Computed values

Q: What does LDA give for Pd2Pt2Al (I4/mmm) (uniaxial [100] strain of +3%, laterally clamped)?
A: The density of states within about 0.2 eV of the Fermi level is 1.035 states/eV per atom.

Q: What does DD-RSH-CAM give for RbMg4As3 (P4/mmm)?
A: The calculated band gap is 1.92 eV.